First-principles data

r2SCAN gives NbFePd4 [Cmmm] an elastic constant C$_{11}$ of 228 GPa, an elastic constant C$_{12}$ of 149 GPa, an elastic constant C$_{13}$ of 160 GPa, an elastic constant C$_{22}$ of 263 GPa, an elastic constant C$_{23}$ of 145 GPa and an elastic constant C$_{33}$ of 226 GPa. r2SCAN gives intermetallic NiRh$_2$Cu [P4mm] a calculated electronic band gap of 0.00 eV. r2SCAN gives Bi$_3$BS$_6$ [Cmc2$_1$] a Bi 6s electron count per atom (filled states) of 2.0, a barycentre of the filled part of the Bi 6s band referenced to the valence band edge E$_v$ of -9.97 eV, a Bi 6p electron count per atom (filled states) of 2.1, a B 2p electron count per atom (filled states) of 2.3, a S 3p electron count per atom (filled states) of 4.6 and a barycentre of the filled part of the S 3p band referenced to the valence band edge E$_v$ of -2.35 eV. r2SCAN gives Na2SrV4O12 [P4/nbm] a m$_h$ (∥ ab) of 11 m_e and an effective mass of holes in the c direction of 2.2 m_e. r2SCAN predicts that HfSnSb (hafnium tin antimonide) [P4/nmm] has a formation energy of -0.38 eV/atom. r2SCAN+rVV10 gives NaAgPbBr$_4$ (sodium silver lead bromide) [Imma] a closest Ag–Br contact distance of 2.63 Å, a closest Na–Br contact distance of 2.91 Å and a closest Pb–Br contact distance of 3.00 Å. r2SCAN+U gives Mg14FeCrO16 [Pmmm] an EFG tensor eigenvalue V$_{zz}$ for Fe of 18.2 ×10²¹ V/m², a η$_Q$(Fe) of 0.02, an EFG tensor eigenvalue V$_{zz}$ for Cr of -8.25 ×10²¹ V/m², a η$_Q$(Cr) of 0.71, a Cr NQCC (absolute value) of 29.9 MHz and a highest Cr NQR frequency of 16.2 MHz. r2SCAN gives EuPaO$_4$ (europium protactinium oxide) [R$\bar{3}$m] a calculated electronic band gap of 0.69 eV. HSE06 predicts that ScNpMoO$_6$ (scandium neptunium molybdenum oxide) [P4$_2$nm] has a calculated smallest valence-to-conduction band separation at the same k-point of 1.95 eV. r2SCAN gives intermetallic Y$_2$Ni$_3$CuGa$_4$ [P$\bar{4}$m2] an elastic constant C$_{11}$ of 173 GPa, an elastic constant C$_{12}$ of 66.7 GPa, an elastic constant C$_{13}$ of 111 GPa, an elastic constant C$_{33}$ of 139 GPa, an elastic constant C$_{44}$ of 39.9 GPa and an elastic constant C$_{66}$ of 27.8 GPa. r2SCAN+U gives BaCu(SeO$_3$)$_2$ [P2$_1$/c] a closest Se–O contact distance of 1.67 Å, a closest Cu–O contact distance of 1.93 Å and a closest Ba–O contact distance of 2.79 Å. r2SCAN predicts that CaAu2 [Imma] has an ε′(633 nm) of -2.1 and an imaginary part of the dielectric constant at a wavelength of 633 nm of 13. r2SCAN shifted to the HSE06 gap + spin-orbit coupling gives KTlIn$_2$Te$_4$ (potassium thallium indium telluride) [I422] a zero-frequency electronic refractive index of 3.04, a high-frequency dielectric constant of 9.21, an optical constant n at 589 nm of 3.82, an optical birefringence (λ → ∞) of 0.225, a refractive-index anisotropy at 589 nm of 0.332 and an energy at which direct absorption first reaches 1 per micrometre of 1.83 eV. r2SCAN gives YCo$_9$Si$_4$ (yttrium cobalt silicide) [I4/mcm] a d ln μ/d ln V of the magnetic moment μ of 0.86 and a modulus of hydrostatic compression of 199 GPa. r2SCAN gives Ti4Fe [I4/m] a formation energy of -0.05 eV/atom. r2SCAN gives CuAu6Zn2 [P42/mnm] an ε″ (interband, 0.5 eV) of 85, an ε″ (interband, 0.75 eV) of 37, an ε″ (interband, 1 eV) of 17, an ε″ (interband, 1.25 eV) of 11, an ε″ (interband, 1.5 eV) of 7.6 and an ε″ (interband, 2 eV) of 3.8.